Calculated properties

compound & symmetry & system & theory & DFT (RPBE) adsorption energy for N* [eV] \\
\hline
Nd5AlSe4 & I4/m & (130) surface & RPBE & -0.72 \\